Calculated properties

Q: What does r²SCAN give for Cu3Ag (P4/nmm)?
A: The C<sub>abs</sub>/V of a small sphere in water (400–700 nm) is 30 μm²/μm³ and the C<sub>abs</sub>/V of a small sphere in water (700–1350 nm) is 0.90 μm²/μm³.

Q: What does r²SCAN give for CuFeSc<sub>2</sub> (No. 225)?
A: The C<sub>abs</sub>/V of a small sphere in water (400–700 nm) is 22 μm²/μm³ and the C<sub>abs</sub>/V of a small sphere in water (700–1350 nm) is 4.4 μm²/μm³.

Task: estimate the r²SCAN result for GaRhTa (No. 194).
Answer: C<sub>abs</sub>/V of a small sphere in water (400–700 nm) 12 μm²/μm³ and C<sub>abs</sub>/V of a small sphere in water (700–1350 nm) 3.6 μm²/μm³

Task: estimate the r²SCAN result for Mg3Sn5 (P4/mmm).
Answer: C<sub>abs</sub>/V of a small sphere in water (400–700 nm) 6.8 μm²/μm³ and C<sub>abs</sub>/V of a small sphere in water (700–1350 nm) 1.4 μm²/μm³

Q: What does r²SCAN give for Ir<sub>4</sub>Rh<sub>3</sub> (No. 139)?
A: The C<sub>abs</sub>/V of a small sphere in water (400–700 nm) is 6.4 μm²/μm³ and the C<sub>abs</sub>/V of a small sphere in water (700–1350 nm) is 1.7 μm²/μm³.

Q: What does r²SCAN give for GaNi<sub>3</sub>Ca<sub>2</sub>Ge<sub>4</sub> (No. 115)?
A: The C<sub>abs</sub>/V of a small sphere in water (400–700 nm) is 21 μm²/μm³ and the C<sub>abs</sub>/V of a small sphere in water (700–1350 nm) is 7.3 μm²/μm³.

Task: estimate the r²SCAN result for PdNi<sub>2</sub>Y<sub>3</sub> (No. 123).
Answer: C<sub>abs</sub>/V of a small sphere in water (400–700 nm) 26 μm²/μm³ and C<sub>abs</sub>/V of a small sphere in water (700–1350 nm) 8.0 μm²/μm³

Task: estimate the r²SCAN result for Sn<sub>6</sub>InIr<sub>4</sub> (No. 121).
Answer: C<sub>abs</sub>/V of a small sphere in water (400–700 nm) 9.1 μm²/μm³ and C<sub>abs</sub>/V of a small sphere in water (700–1350 nm) 6.5 μm²/μm³

Q: What does r²SCAN give for Ru<sub>7</sub>Ti<sub>4</sub>Sb<sub>6</sub> (No. 229)?
A: The C<sub>abs</sub>/V of a small sphere in water (400–700 nm) is 10 μm²/μm³ and the C<sub>abs</sub>/V of a small sphere in water (700–1350 nm) is 3.5 μm²/μm³.

Q: What does r²SCAN give for Ga<sub>7</sub>RhSr<sub>2</sub> (No. 115)?
A: The C<sub>abs</sub>/V of a small sphere in water (400–700 nm) is 14 μm²/μm³ and the C<sub>abs</sub>/V of a small sphere in water (700–1350 nm) is 6.2 μm²/μm³.

Q: What does r²SCAN give for YMnNiC2 (I-4m2)?
A: The C<sub>abs</sub>/V of a small sphere in water (400–700 nm) is 19 μm²/μm³ and the C<sub>abs</sub>/V of a small sphere in water (700–1350 nm) is 6.3 μm²/μm³.

Q: What does r²SCAN give for AlPtCu<sub>2</sub> (No. 119)?
A: The C<sub>abs</sub>/V of a small sphere in water (400–700 nm) is 25 μm²/μm³ and the C<sub>abs</sub>/V of a small sphere in water (700–1350 nm) is 3.5 μm²/μm³.